First-principles data

Crystal	Theory	Remark	Result	measured
bilayer with CaFI on top of cadmium iodide	r²SCAN+rVV10	-	interlayer adhesion energy 9.08 meV/Å²; interfacial distance 3.88 angstrom; interlayer dipole step -0.00903 eV	-
fcc gold(100) on cubic ruthenium monosilicide (100)	r²SCAN+rVV10 with HSE06 band edges	this method failed a lab check: a barrier's change between two metals on one substrate	n-type Schottky barrier height 0.431 eV; p-type Schottky barrier height 0.265 eV	-
Al0.5625Ga0.4375N/In0.1875Al0.8125N on GaN(0001)	HSE06 with spin–orbit coupling	-	conduction band lineup (In0.1875Al0.8125N measured from Al0.5625Ga0.4375N) -0.375 eV; calculated band gap E_g of Al0.5625Ga0.4375N 4.22 eV	-
molybdenum(110)/B-type pentoxide-type niobium pentoxide (100)	r²SCAN+rVV10	this method failed a lab check: a work of adhesion's change between two substrates	work of separation W_sep 2.13 J m⁻²; work of adhesion (limited to the metal's work of cohesion) 2.13 J m⁻²; Young's contact angle 112 deg	-
NiAl(110) on Ti2N(111) (anti-rutile structure)	r²SCAN+rVV10	-	work of separation W_sep 2.72 J m⁻²; work of adhesion (limited to the metal's work of cohesion) 2.72 J m⁻²; Young's contact angle 68.7 deg; film–substrate separation 2.11 angstrom	-
zirconium contact to InAlP2(001)	r2SCAN meta-GGA	-	energy per unit interface area -1.72 J m⁻²	-
hexagonal Ti2GaC(0001) grown on hexagonal cadmium sulfide (10-10)	r²SCAN+rVV10	-	shortest nearest-neighbor distance across the interface 2.42 angstrom; dipole potential step across the interface -0.185 eV	-
gallium antimonide/InGaAs (In content 75%) heterostructure, strained to GaSb (001)	HSE06 with spin–orbit coupling	-	conduction band lineup (In0.75Ga0.25As measured from GaSb) -0.875 eV; valence band lineup (GaSb measured from In0.75Ga0.25As) 0.479 eV; calculated band gap E_g of GaSb 0.589 eV; calculated band gap E_g of In0.75Ga0.25As 0.194 eV	-
P63/mmc Hf(10-11) on P-3m1 Ta2C(01-11)	r²SCAN+rVV10	-	work of separation W_sep 4.90 J m⁻²; shortest nearest-neighbor distance across the interface 2.29 angstrom; contact potential difference (CPD) -0.390 eV	-
Fm-3m Ag(100) on R-3m NaTmS2(10-14), fit 2	r²SCAN+rVV10 with HSE06 band edges	this method failed a lab check: a barrier's change between two metals on one substrate; 4f levels left out	n-type Schottky barrier height 0.837 eV; p-type Schottky barrier height 2.33 eV	-
cubic titanium nitride (100) grown on chalcopyrite copper aluminum ditelluride (001)	r²SCAN+rVV10	-	shortest nearest-neighbor distance across the interface 2.98 angstrom; dipole potential step across the interface -2.09 eV	-
bcc cesium(110) grown on trigonal lanthanum oxysulfide (01-11)	r²SCAN+rVV10	this method failed a lab check: work of separation	work of separation W_sep 0.220 J m⁻²	-
P63/mmc Ru(10-11) on Pc Ag2ZnSiS4(010), fit 2	r²SCAN+rVV10	-	shortest nearest-neighbor distance across the interface 2.38 angstrom; dipole potential step across the interface 0.0553 eV	-
I41/amd Mo2N(001) on Pa-3 RuSe2(100)	r²SCAN+rVV10	this method failed a lab check: work of separation	work of separation W_sep 1.95 J m⁻²	-
cubic cobalt chromite (111) grown on hexagonal molybdenum ditelluride (0001)	r²SCAN+rVV10	-	work of separation W_sep 0.370 J m⁻²; shortest nearest-neighbor distance across the interface 2.72 angstrom; dipole potential step across the interface 0.525 eV	-
cubic ceria(111) grown on trigonal calcium iodide (0001)	r²SCAN+rVV10	-	work of separation W_sep 0.231 J m⁻²; shortest nearest-neighbor distance across the interface 3.37 angstrom; dipole potential step across the interface 0.123 eV	-
orthorhombic tin monosulfide (100) grown on trigonal silica(10-10)	r²SCAN+rVV10	-	work of separation W_sep 0.761 J m⁻²; shortest nearest-neighbor distance across the interface 1.99 angstrom; dipole potential step across the interface -1.34 eV	-
osmium contact to cadmium sulfide (000-1)	r²SCAN with HSE06 band edges	this method failed a lab check: a barrier's change between two contacts on one III–V crystal; this method failed a lab check: a barrier's change between two nitrides or other such compounds on Si or Ge	n-type Schottky barrier height 0.587 eV; p-type Schottky barrier height 1.58 eV	Os on CdS: Schottky barrier for electrons = 0.53 eV (300 K, n-type, highest reported value)
α-V2C(110) grown on fcc aluminum(111)	r²SCAN+rVV10	-	work of separation W_sep 4.01 J m⁻²; shortest nearest-neighbor distance across the interface 2.51 angstrom; contact potential difference (CPD) -0.306 eV	-
orthorhombic iron diphosphide (101) grown on cubic zinc sulfide (110)	r²SCAN+rVV10	-	work of separation W_sep 0.939 J m⁻²; shortest nearest-neighbor distance across the interface 2.21 angstrom; dipole potential step across the interface 0.00172 eV	-
bilayer with Mo0.5W0.5S2 on top of molybdenum ditelluride	r²SCAN+rVV10 with HSE06 band edges	-	conduction band lineup (Mo0.5W0.5S2 measured from MoTe2) -0.240 eV	-
trigonal BaMg2P2(0001)/trigonal BaMg2Bi2(0001) heterojunction	r²SCAN+rVV10 with HSE06 band edges	-	valence band lineup (BaMg2P2 measured from BaMg2Bi2) -1.14 eV; conduction band lineup (BaMg2P2 measured from BaMg2Bi2) 0.0494 eV	-
Pbam Y4C5(110) on P42/mnm MgF2(110)	r²SCAN+rVV10 with HSE06 band edges	this method failed a lab check: a barrier's change between two metals on one substrate	n-type Schottky barrier height 2.00 eV; p-type Schottky barrier height 7.63 eV	-
CsCl-type TmTl(111) on orthorhombic indium monosulfide (010)	r²SCAN+rVV10 with HSE06 band edges	this method failed a lab check: a barrier's change between two metals on one substrate; 4f levels left out	n-type Schottky barrier height 1.26 eV; p-type Schottky barrier height 0.632 eV	-